Simulation summary

cubic perovskite CsCdF3 [Pm-3m] | PBEsol (remark: doubtful) | harmonic mean of the directional hole effective masses 1.016 m_e
ordered Ge1.5Si1.5N4 [P-6], (0001) in-plane biaxial strain of +1.6%, no out-of-plane cell relaxation | PBEsol (remark: doubtful) | harmonic mean of the directional hole effective masses 2.716 m_e
GeSiN2O [Cc], -1% uniaxial strain along [010] | GLLB-SC (remark: doubtful) | harmonic mean of the directional hole effective masses 2.079 m_e
Sn3SiO8 [Immm] | r2SCAN | harmonic mean of the directional hole effective masses 1.410 m_e
HgMg3S3Se [P3m1], on the lattice of HgCd3S3Se | PBE | harmonic mean of the directional hole effective masses 0.299 m_e | shear modulus (VRH average) 18.63 GPa | Young's modulus (Voigt–Reuss–Hill average) 47.28 GPa | elastic constant C11 60.89 GPa | elastic constant C12 23.98 GPa
Mg2CdZn3O6 [Cm] | r2SCAN (remark: doubtful: two programs disagree under PBEsol) | harmonic mean of the directional hole effective masses 0.911 m_e
ordered Ge0.1875Si0.8125 [Cm], +2% axial strain in the [100] direction | GFN1-xTB (tight binding) | harmonic mean of the directional hole effective masses 0.260 m_e | E_strain 3.635 meV atom⁻¹ | tension-positive uniaxial stress 2.592 GPa
MoSSe [P-6m2], -0.5% axial strain in the [11-20] direction | GFN1-xTB (tight binding) (remark: doubtful) | harmonic mean of the directional hole effective masses 1.468 m_e